DFT results

Ta3Ge4Si2 (C222, #21), (001) face, 20.0 Å slab; PBEsol; γ_surf 2.0 J/m^2